Formula  Symmetry  System  Theory  Result
W₃Se₅S  -  nanosheet  DFT (r2SCAN)  ⟨d_NN⟩ 2.479 Å; z_max − z_min of the atomic positions 3.376 Å; cell length a 5.703 Å; average distance between S and its 3 nearest neighbours 2.407 Å; average distance between Se and its 3 nearest neighbours 2.537 Å
ordered W₀.₅Mo₀.₅N (112̄0) surface  P3m1, trigonal  film 5.8 angstroms in thickness  DFT (PBEsol)  ⟨d_NN⟩ 1.952 Å; slab thickness d between the centres of the outermost atoms 4.638 Å; shortest interatomic distance 1.912 Å